With r2SCAN+D3(BJ), we obtain for Zn₂F₃I in Cm an electron effective mass of 0.44 electron masses. Calculations on Li₂SiF₆ in P-31m with r2SCAN meta-GGA yield an electron effective mass of 0.72 electron masses. With r2SCAN meta-GGA, we obtain for BeCd4S2Se3 in R3m an electron effective mass of 0.14 electron masses. With mBJ, we obtain for Na₂SiGeH₆ in Pm an electron effective mass of 0.60 electron masses. With r2SCAN+SOC, we obtain for Na₂TiCl₆ in P-3m1 (remark: doubtful) an electron effective mass of 2.30 electron masses. Calculations on MgPbHg₂S₄ in I-42m with DFT (PBEsol) yield an electron effective mass of 0.38 electron masses. Calculations on NaRbZnS₂ in P3m1 with DFT (PBEsol) yield an electron effective mass of 0.21 electron masses. With r2SCAN+rVV10, we obtain for Ca2La2CuAgP4 in Cm (remark: doubtful) an electron effective mass of 0.59 electron masses.